Simulation summary

## NbPtSi (Pnma, no. 62), r2SCAN structure, axes b < a < c
HSE06 + Boltzmann transport with a constant mean free path results
remark: not checked against measurements
relative resistivity change in a transverse magnetic field (orbital effect, averaged over three axes, B times mean free path of 100 T nm): 2.8 %
relative resistivity change in a transverse magnetic field (orbital effect, averaged over three axes, B times mean free path of 1000 T nm): 78 %
orbital Δρ∥/ρ0 averaged over three axes at Bℓ = 100 T·nm: 1.8 %
orbital Δρ∥/ρ0 averaged over three axes at Bℓ = 1000 T·nm: 34 %

## transition state of the gas-phase reaction Ru(chd)(CO)2 + Si(OH)(OSiH3)3 → RuH(OSi(OSiH3)3)(chd)(CO)2, singlet path; second reactant: a molecular model of a lone silanol; surface modeled: silica; chd: 1,3-cyclohexadiene
ωB97X-D3(BJ) results
imaginary frequency magnitude: 1167 1/cm
Hirshfeld fragment charge (first reactant): 0.34 e